{"compound": "Si-Si bond oxidation in an aqueous medium with HO2⁻ as the oxidant (silicon represented by a Si(SiH3)2(OH)-SiH3 cluster)", "system": "4 further explicit waters, etchant at 1 mol/L, multistep oxidation", "method": "ωB97M-V/SMD//B3LYP-D4", "remark": "this method missed its lab check", "gas-phase electronic part of the Gibbs energy barrier at 25 °C [kJ/mol]": 25.0, "continuum solvation part of the Gibbs energy barrier at 25 °C [kJ/mol]": 3.6, "zero-point part of the Gibbs energy barrier at 25 °C [kJ/mol]": -1.0, "thermal enthalpy part of the Gibbs energy barrier at 25 °C [kJ/mol]": -2.7, "entropic (-TΔS) part of the Gibbs energy barrier at 25 °C [kJ/mol]": 9.9}
{"compound": "baddeleyite-type hafnium oxide", "system": "N_i-N_i complex, charge +1, spin 1/2, about C1 symmetry, nucleus: O with 1 N at 1.38 Å and 3 Hf at 2.12 to 2.52 Å, 1.38 Å from the atom with the most spin", "method": "DD-PBE0 on HSE06 geometries", "remark": "this charge is never the stable one", "isotropic ¹⁷O hyperfine coupling a [MHz]": -10.4, "axial ¹⁷O hyperfine coupling b (A∥ = a + 2b) [MHz]": -21.7, "quadrupole coupling eQVzz/h of ¹⁷O [MHz]": -12.5, "net spin on the atom (in its Voronoi cell) [electrons]": 0.110}